Computed values

compound  case  theory  remark  nuclear quadrupole coupling constant C_Q of ¹⁷O [MHz]  electric field gradient asymmetry parameter
InGaZnO₄ in a low-density amorphous state at 5.53 g/cm³  O atom (bonded to 1 Ga and 2 Zn; 3.63 Å from the defect) at an O vacancy (charge +2; the missing O was bonded to 2 Ga and 2 Zn; nearest metals Zn at 2.1 Å, Ga at 2.3 Å, Ga at 2.4 Å, Zn at 2.4 Å and Ga at 2.9 Å)  r2SCAN  such values missed their lab check; a learned potential made the glass  5.39  0.84